Simulation summary

chalcopyrite MgGeAs₂, substitutional Pd impurity at the Ge site by the study of a defect (r²SCAN, against HSE06's band edges) → energy of formation of the defect with the Fermi energy at the gap centre, in the growth limit that favours it 2.49 eV
La₃Ru₂Sn₃(100) surface in C2/m, monoclinic by RPBE → ΔE_N (RPBE) -0.54 eV
BaPt₄As₆ in C2/c, monoclinic by hybrid DFT (HSE06) → calculated band-gap energy 0.57 eV
scheelite-type NaNdW₂O₈ in I4̄, tetragonal by hybrid DFT (HSE06) (remark: 4f levels left out) → calculated Eg^dir 5.71 eV
UMn₄Al₈ in I4/mmm, tetragonal by DFT (r2SCAN) → crystallographic density Dx 5.52 g/cm³, formation energy with respect to competing phases -7 meV per atom, cohesive energy 3.93 eV/atom, electronic DOS g(EF) 0.44 per eV per atom; vs expt.: density 5.6 g/cm³ (ThMn12 type, X-ray density)
In₃Al₅O₁₂(100) surface in Ia3̄d, cubic by DFT (r2SCAN) → surface energy γ 1.64 J/m²
K₃SiS₃ in C2/m, monoclinic, neutral S vacancy by DFT (r2SCAN) → change in net spin moment caused by a single vacancy 0.00 μB
LaV₃O₉ in P2₁/m, monoclinic by DFT (r2SCAN) → crystal elongation from the Wulff construction 1.03, Wulff shape flatness 1.4, Wulff area ratio A_{hkl}/A_total for the dominant form 32 %, mean specific surface energy of the Wulff polyhedron 0.484 J/m², E_f of a 5 nm nanoparticle -2.782 eV/atom, sphericity of the Wulff shape 0.89